Simulation summary

orthorhombic Y7Ru2Te2(010) surface (space group Imm2, #44), top layer YTe2, then Y / r2SCAN meta-GGA / WF 3.99 eV